Simulation summary

Calculations on Co3Pd2 (space group P3m1) with HISS (remark: doubtful: the cell isn't fully relaxed) yield a density of states within about 0.4 eV of the Fermi energy of 0.275 states/eV per atom, a degree of spin polarisation around EF of -13.78 % and a largest single-site spin moment (m_max) of 2.434 μ_B.
Calculations on Pt replacing Au in AuLaS2 (space group R-3m) (1 in every 7 substituted) with DFT (r2SCAN) yield a net spin magnetisation per cell of 0.999 μ_B and a largest single-site spin moment (m_max) of 0.580 μ_B.
With HISS, we obtain for a (101)-oriented slab of IrNb (≈9 Å thick, Nb → V substitution at the outermost Nb sites) (remark: doubtful) an E_vac − EF of 4.23 eV.
Calculations on Mn substituting for Nb in rock-salt NbC (space group Fm-3m) (1 in 16) with hybrid DFT (HSE06) yield a density of states within about 0.4 eV of the Fermi energy of 0.325 states/eV per atom, a degree of spin polarisation around EF of 6.26 % and a largest single-site spin moment (m_max) of 3.932 μ_B.
Calculations on a neutral C monovacancy in CN5Nb4V2 (space group P3m1) (48-atom supercell) with DFT (r2SCAN) yield a density of states within about 0.4 eV of the Fermi energy of 0.342 states/eV per atom.
Calculations on the (10-10) surface of AuCu5 (space group P-62m) (3.9 Å film) with hybrid DFT (HSE06) (remark: doubtful) yield an E_vac − EF of 4.51 eV.
Calculations on the (100) surface of BaPd2SnSb (space group P4/nmm) (4.7 Å film) with DFT (r2SCAN) yield a γ_surf of 0.71 J/m².
With rev-vdW-DF2, we obtain for Ga substituting for Si (site 5 of 6) in Ti3VSi8 (space group C2) (1 in 24) (remark: doubtful: it includes the strain energy of another functional's geometry) a substitution energy E_sub of -0.10 eV.
With DFT-PBEsol, we obtain for Ni4In2SnBi5 (space group P-42m) a V/N of 22.1 Å³ per atom.
With DFT-PBEsol, we obtain for Ba2O9SrV3 (space group P-3m1) (remark: doubtful: the k-mesh, or the interpolation on it, may be too coarse) a degree of spin polarisation around EF of 9.34 % and a largest single-site spin moment (m_max) of 0.147 μ_B.
Calculations on a sheet of AuSb2S2 (space group P21/m) (2 layers) with MS-B86bl (remark: doubtful) yield an E_vac − EF of 5.05 eV.
Calculations on neutral interstitial Sb in ordered Ga0.25Al0.75Sb (space group Amm2) (32-atom supercell) with DFT (r2SCAN) yield a maximum atomic displacement in the host lattice of 1.883 Å.